compound	space group	case	theory	remark	energy of substitution [eV]
tetragonal Ni2AuZn	P4/mmm, no. 123	Hg_Zn defect, 1 in 8	DFT (r2SCAN)	doubtful	1.28